Calculated properties

PW6B95-D3(BJ) on a saddle from the learned potential OrbMol-v2 gives the ligand redistribution MoO$_{2}$F$_{2}$(g) + TiCl$_{4}$(g) → MoO$_{2}$ClF(g) + TiCl$_{3}$F(g) (remark: not checked against measurements; DFT didn't confirm this saddle) an electronic energy of the transition state for step 1 of 2 on the singlet pathway relative to the separated reactants of -18.8 kJ/mol.